crystal, case, theory, remark, reaction energy without zero-point or thermal corrections [eV], "free energy change of the reaction at 200 °C, 1 bar of each gas [eV]", "free energy change of the reaction at 300 °C, 1 bar of each gas [eV]", "free energy change of the reaction at 400 °C, 1 bar of each gas [eV]"
the reaction Ru(chd)(CO)3(g) → Ru(s) + C6H6(g) + 3 CO(g) + H2(g), "chd: 1,3-cyclohexadiene", optB88-vdW//rev-vdW-DF2, "this method missed its lab check, putting depositions too far uphill", 2.48, -0.57, -1.12, -1.66
reaction Ru(CO)5(g) + 3 [AlH(CH3)2]2(g) → RuAl6(s) + 5 CO(g) + 6 CH3(g) + 6 CH4(g), -, RPBE//rev-vdW-DF2, "this method missed its lab check, putting depositions too far uphill", 8.37, 0.08, -1.54, -3.13
reaction MoO2(acac)2(g) + 15/16 (CH3)3CNH2(g) → Mo(s) + 19/8 CH3CCC(CH3)O(g) + 15/16 CH3CN(g) + 29/8 H2O(g), acac: acetylacetonate, optB88-vdW//rev-vdW-DF2, "this method missed its lab check, putting depositions too far uphill", 8.45, 3.76, 2.86, 1.97
"deposition of TiSi2(s) from TiF4(g) and 4 SiH2I2(g), releasing 2 SiF2(g), 4 H2(g) and 4 I2(g)", -, rev-vdW-DF2, "this method missed its lab check, putting depositions too far uphill", 6.84, 3.89, 3.33, 2.77
"reaction of gaseous Pt(PF3)4 with 1/2 Si2H6(g) to give solid PtSi, 4 PF3(g) and 3/2 H2(g)", -, r2SCAN+rVV10//rev-vdW-DF2, "this method missed its lab check, putting depositions too far uphill", 0.90, -2.15, -2.71, -3.27
reaction Co(acac)3(g) + SiH4(g) → CoSi(s) + 9/4 CH3CHCHC(CH3)O(g) + 15/4 CO(g) + 7/2 H2(g), acac: acetylacetonate, RPBE//rev-vdW-DF2, "this method missed its lab check, putting depositions too far uphill", 3.36, -2.95, -4.10, -5.25
reaction Nb(CH3O)5(g) + 2 SiH2Cl2(g) → NbSi2(s) + 5 HCHO(g) + 5/2 H2(g) + 4 HCl(g), -, optB88-vdW//rev-vdW-DF2, "this method missed its lab check, putting depositions too far uphill", 10.97, 4.63, 3.53, 2.43
the reaction 2 Ru(EtCp)2(g) + 3 SiH2I2(g) → Ru2Si3(s) + 4 cyclo[C(CHCH3)CHCHCHCH](g) + 5 H2(g) + 3 I2(g), -, RPBE//rev-vdW-DF2, "this method missed its lab check, putting depositions too far uphill", 5.06, -0.27, -1.23, -2.19
net ALD reaction Ta(CH3)3Cl2(g) + 9/4 SiH3CH3(g) → TaSi2(s) + 3/2 HCl(g) + 21/4 CH4(g) + 1/4 SiCl2(g), -, rev-vdW-DF2, "this method missed its lab check, putting depositions too far uphill", -3.27, -4.76, -5.12, -5.47
reaction Rh(MeCp)(chd)(g) + 6 N2H4(g) → Rh(s) + 12 HCN(g) + 27/2 H2(g), "chd: 1,3-cyclohexadiene", rev-vdW-DF2, "this method missed its lab check, putting depositions too far uphill", 14.07, -2.17, -4.78, -7.42
the reaction [CoCl2]2(g) + 2 SiH2Cl2(g) → Co2Si(s) + SiCl4(g) + 4 HCl(g), -, r2SCAN+rVV10//rev-vdW-DF2, "this method missed its lab check, putting depositions too far uphill", -1.62, -2.34, -2.48, -2.62
reaction 3 [AlH(CH3)2]2(g) + 1/2 [ScCl3]2(g) → Al3Sc(s) + 3 Al(CH3)2Cl(g) + 6 CH4(g), -, r2SCAN+rVV10//rev-vdW-DF2, "this method missed its lab check, putting depositions too far uphill", -2.22, -4.96, -5.58, -6.19
reaction Co(acac)2(g) + 2 SiH4(g) → CoSi2(s) + 2 CH2CCHCCH(g) + 3 H2(g) + 4 H2O(g), acac: acetylacetonate, r2SCAN+rVV10//rev-vdW-DF2, "this method missed its lab check, putting depositions too far uphill", 6.67, 1.89, 0.97, 0.04
reaction [ScCl3]2(g) → 2 ScCl3(s), -, optB88-vdW//rev-vdW-DF2, "this method missed its lab check, putting depositions too far uphill", -3.13, -1.88, -1.63, -1.39
thermal decomposition of gaseous Co(CO)4 to solid cobalt and 4 CO(g), -, RPBE//rev-vdW-DF2, "this method missed its lab check, putting depositions too far uphill", 2.20, 0.11, -0.28, -0.67
the reaction Ir(C2H4)2(acac)(g) + 35/4 O2(g) → Ir(s) + 7 CO2(g) + 2 CO(g) + 4 H2(g) + 7/2 H2O(g), acac: acetylacetonate, optB88-vdW//rev-vdW-DF2, "this method missed its lab check, putting depositions too far uphill", -33.61, -38.40, -39.26, -40.12
"deposition of MoSi2(s) from Mo(C6H6)2(g) and 2 SiH3N(CH3)2(g), releasing 2 C6H6(g), 2 CH3NCH2(g) and 4 H2(g)", -, optB88-vdW//rev-vdW-DF2, "this method missed its lab check, putting depositions too far uphill", -0.03, -3.49, -4.11, -4.74
reaction Ru(acac)3(g) + Al(CH3)3(g) → RuAl(s) + Hacac(g) + 3/2 CH3CCC(CH3)O(g) + CH3CHO(g) + 3/2 CO(g) + 1/2 H2(g) + 2 CH4(g), "Hacac: acetylacetone (enol), acac: acetylacetonate", optB88-vdW//rev-vdW-DF2, "this method missed its lab check, putting depositions too far uphill", 3.13, -1.38, -2.23, -3.07
reaction Co(iPr-amd)2(g) + Al(C2H5)3(g) → CoAl(s) + 2 CH3CN(g) + 8 C2H4(g) + 2 HCN(g) + 9/2 H2(g), "iPr-amd: N,N'-diisopropylacetamidinate", rev-vdW-DF2, "this method missed its lab check, putting depositions too far uphill", 11.19, -0.89, -3.03, -5.15
reaction 4 TiAl(s) + AlCl3(g) → 5/2 TiAl2(s) + 3/2 TiCl2(s), -, rev-vdW-DF2, "this method missed its lab check, putting depositions too far uphill", -2.17, -0.99, -0.77, -0.54
the reaction TiCl4(g) + 3 Al(CH3)3(g) → Al3Ti(s) + 5/2 C2H6(g) + 4 CH3Cl(g), -, RPBE//rev-vdW-DF2, "this method missed its lab check, putting depositions too far uphill", 2.60, 2.36, 2.25, 2.17
the reaction 2 CoAl(s) + Co(CH2CHCH2)(CO)3(g) → Al2O3(s) + 3 Co(s) + 19/4 C(s) + 5/4 CH4(g), -, optB88-vdW//rev-vdW-DF2, "this method missed its lab check, putting depositions too far uphill", -11.23, -10.52, -10.37, -10.21
reaction Ni(iPr-dad)2(g) + 3 SiH2I2(g) → NiSi2(s) + 2 CH3CN(g) + SiI2(g) + 5 C2H2(g) + 2 HCN(g) + 8 H2(g) + 4 HI(g), "iPr-dad: 1,4-diisopropyl-1,4-diazabutadiene", RPBE//rev-vdW-DF2, "this method missed its lab check, putting depositions too far uphill", 19.25, 4.14, 1.52, -1.12
the reaction 2 Ni(CO)4(g) + 3 SiH2Cl2(g) → Ni2Si(s) + 2 SiHCl3(g) + 8 CO(g) + 2 H2(g), -, optB88-vdW//rev-vdW-DF2, "this method missed its lab check, putting depositions too far uphill", 3.87, -0.87, -1.76, -2.65
the reaction 3 Mo(s) + HCOOH(g) → Mo2C(s) + MoO2(s) + H2(g), -, r2SCAN+rVV10//rev-vdW-DF2, not checked against measurements, -3.05, -2.89, -2.81, -2.74
reaction Ru(EtCp)2(g) + 1/2 Si2H6(g) → RuSi(s) + 2 cyclo[C(CHCH3)CHCHCHCH](g) + 5/2 H2(g), -, r2SCAN+rVV10//rev-vdW-DF2, "this method missed its lab check, putting depositions too far uphill", 1.27, -1.17, -1.60, -2.03
reaction 13 NiSi(s) + Ni(CO)4(g) → 7 Ni2Si(s) + 2 SiO2(s) + 4 SiC(s), -, optB88-vdW//rev-vdW-DF2, "this method missed its lab check, putting depositions too far uphill", -12.99, -11.25, -10.92, -10.56
reaction TiBr4(g) + 7/3 Al(CH3)2Cl(g) + 7/2 H2(g) → TiAl(s) + 4/3 AlBr3(g) + 14/3 CH4(g) + 7/3 HCl(g), -, r2SCAN+rVV10//rev-vdW-DF2, "this method missed its lab check, putting depositions too far uphill", -0.44, -0.48, -0.56, -0.63
reaction Ta(N(CH3)2)5(g) + 4 [Al(CH3)2Cl]2(g) + 2 H2(g) → Al3Ta(s) + Al(CH3)3(g) + 4 Al(CH3)Cl2(g) + 5 CH3NCH2(g) + 9 CH4(g), -, optB88-vdW//rev-vdW-DF2, "this method missed its lab check, putting depositions too far uphill", 6.52, -2.14, -3.85, -5.52
reaction 2 CoSi(s) + Si2H6(g) → 2 CoSi2(s) + 3 H2(g), -, r2SCAN+rVV10//rev-vdW-DF2, not checked against measurements, -0.98, -1.97, -2.16, -2.35
reaction 27/2 NiSi(s) + NiCp(NO)(g) → 29/4 Ni2Si(s) + 1/4 Si3N4(s) + 1/2 SiO2(s) + 5 SiC(s) + 5/2 H2(g), -, optB88-vdW//rev-vdW-DF2, "this method missed its lab check, putting depositions too far uphill", -8.98, -9.77, -9.84, -9.90
reaction 4 RuSi(s) + Ru(Me-amd)2(CO)2(g) → Si3N4(s) + SiO2(s) + 5 Ru(s) + 11/2 C(s) + 9/2 CH4(g), "Me-amd: N,N'-dimethylacetamidinate", optB88-vdW//rev-vdW-DF2, "this method missed its lab check, putting depositions too far uphill", -13.08, -14.37, -14.57, -14.76